DFT results

When AuSiAs [R3m, No. 160] (-1.5% uniaxial strain along [11-20]) is calculated with PET-OMAD-S (machine-learned potential), the energy relative to the unstrained structure is 1.328 meV/atom and the uniaxial normal stress (compression negative) is -1.261 GPa.
We ran r2SCAN+SOC on Pt5Au [P4/mmm] (+2.4% biaxial strain in the (001) plane) (remark: doubtful) and found that its energy relative to the unstrained structure is 8.925 meV/atom.